Gold in an interstitial position in monoclinic arsenic selenide (space group P2₁/c, #14) (each chemical potential set to the energy per atom of the pure element) was studied in r2SCAN+rVV10 with HSE06 band edges (remark: a lower state may be missing; not checked against measurements), where its E_form (EF at midgap) equals 0.84 eV and its most stable charge state with the Fermi level at midgap equals 1 e.
Nickel in an interstitial position in rhombohedral bismuth telluride (each chemical potential set to the energy per atom of the pure element) was studied in rev-vdW-DF2 with HSE06 band edges (remark: a lower state may be missing; not checked against measurements), where its E_form (EF at midgap) equals 0.72 eV and its most stable charge state with the Fermi level at midgap equals 0.00 e.
Aluminum-site gadolinium in Al₃GaP₄ (space group P4̄3m, #215) (chemically ordered alloy, elemental reservoirs (Δμi = 0 for all species)) was studied in r2SCAN with HSE06 band edges (remark: the guest's 4f shell is frozen; not checked against measurements), where its E_form (EF at midgap) equals 0.25 eV and its most stable charge state with the Fermi level at midgap equals 0.00 e.
Gallium-site erbium in AlGa₃P₄ (space group P4̄3m, #215) (chemically ordered alloy, elemental reservoirs (Δμi = 0 for all species)) was studied in HSE (remark: the guest's 4f shell is frozen; not checked against measurements), where its E_form (EF at midgap) equals -0.19 eV, its most stable charge state with the Fermi level at midgap equals 0.00 e and its formation energy (charge 0, Fermi level at VBM) equals -0.19 eV.
Zinc-site zirconium in S₃SeZn₄ (space group P4̄3m, #215) (chemically ordered alloy, elemental reservoirs (Δμi = 0 for all species)) was studied in rev-vdW-DF2 with HSE06 band edges (remark: not checked against measurements), where its E_form (EF at midgap) equals 0.12 eV and its most stable charge state with the Fermi level at midgap equals 2 e.
Within r2SCAN with HSE06 band edges, aluminum-site tin in magnesium aluminate spinel (each chemical potential set to the energy per atom of the pure element) (remark: not checked against measurements) is found to have an E_form (EF at midgap) of 4.99 eV and a most stable charge state with the Fermi level at midgap of 1 e.
Tellurium-site chlorine in BiSbTe₃ (space group P2/m, #10) (ordered alloy, 1e, first shell of 2 Sb and 4 Bi at 3.23 Å on average, atoms exchanged with elemental reservoirs) was studied in HSE (remark: an unsure finite-size correction; not checked against measurements), where its E_form (EF at midgap) equals -0.78 eV, its most stable charge state with the Fermi level at midgap equals 1 e and its formation energy (charge +1, Fermi level at VBM) equals -1.10 eV.
Germanium-site cadmium in Ge₄SSe₃ (space group P1̄, #2) (chemically ordered alloy, 2i position bonded to 1 sulfur and 2 selenium atoms at 2.53 Å on average, referenced to the pure elemental phases) was studied in HSE (remark: not checked against measurements), where its E_form (EF at midgap) equals -0.38 eV, its most stable charge state with the Fermi level at midgap equals 0.00 e, its formation energy (charge 0, Fermi level at VBM) equals -0.38 eV and its formation energy (charge -2, Fermi level at VBM) equals 2.10 eV.
Zinc-site chromium in zincblende zinc sulphide (each chemical potential set to the energy per atom of the pure element) was studied in rev-vdW-DF2 with HSE06 band edges (remark: not checked against measurements), where its E_form (EF at midgap) equals 1.57 eV and its most stable charge state with the Fermi level at midgap equals 0.00 e.
Aluminum-site chromium in Al₂AsSb (space group P4̄m2, #115) (chemically ordered alloy, elemental reservoirs (Δμi = 0 for all species)) was studied in r2SCAN+rVV10 with HSE06 band edges (remark: not checked against measurements), where its E_form (EF at midgap) equals 1.56 eV and its most stable charge state with the Fermi level at midgap equals 0.00 e.
Phosphorus-site silicon in AlInP₂ (space group P4̄m2, #115) (each chemical potential set to the energy per atom of the pure element) was studied in HSE (remark: not checked against measurements), where its E_form (EF at midgap) equals 1.95 eV, its most stable charge state with the Fermi level at midgap equals -1 e, its formation energy (charge 0, Fermi level at VBM) equals 2.45 eV and its formation energy (charge -1, Fermi level at VBM) equals 3.08 eV.
Within HSE, oxygen-site bromine in tetragonal perovskite BTO (at the 1b position with 2 titanium neighbors averaging 2.05 Å away, atoms exchanged with the elements in their pure form) (remark: the perfect host is probably unstable at 0 K; not checked against measurements) is found to have an E_form (EF at midgap) of 3.59 eV, a most stable charge state with the Fermi level at midgap of 1 e, a formation energy (charge +1, Fermi level at VBM) of 1.92 eV and a formation energy (charge 0, Fermi level at VBM) of 5.12 eV.
Magnesium-site erbium in MgSe₄Zn₃ (space group P4̄3m, #215) (chemically ordered alloy, elemental reservoirs (Δμi = 0 for all species)) was studied in HSE (remark: the guest's 4f shell is frozen; not checked against measurements), where its E_form (EF at midgap) equals -0.86 eV, its most stable charge state with the Fermi level at midgap equals 1 e and its formation energy (charge +1, Fermi level at VBM) equals -2.18 eV.
Aluminum-site iridium in AlAs₄In₃ (space group P4̄3m, #215) (chemically ordered alloy, elemental reservoirs (Δμi = 0 for all species)) was studied in rev-vdW-DF2 with HSE06 band edges (remark: not checked against measurements), where its E_form (EF at midgap) equals 2.53 eV and its most stable charge state with the Fermi level at midgap equals 1 e.
Aluminum-site rhenium in zincblende aluminum arsenide (space group F4̄3m, #216) (each chemical potential set to the energy per atom of the pure element) was studied in r2SCAN with HSE06 band edges (remark: not checked against measurements), where its E_form (EF at midgap) equals 3.98 eV and its most stable charge state with the Fermi level at midgap equals 0.00 e.
In on Ga's site in luzonite Ga3AlAs4 (space group P-43m) (an ordered alloy, with the pure elements as reservoirs) was studied in rev-vdW-DF2 with HSE06 band edges (remark: not checked against measurements), where its E_form (EF at midgap) equals 0.49 eV and its most stable charge state with the Fermi level at midgap equals 0.00 e.